GGA-PBEsol gives tetragonal tungsten(VI) oxide in P4/ncc (+3.6% uniaxial strain along [100], other dimensions held) (remark: doubtful) a directionally averaged hole effective mass (harmonic mean) of 1.650 m₀.

BLYP predicts that Ba$_{4}$CaO$_{5}$ in I4/m (remark: doubtful) has an electron effective mass m* of 0.57 m₀.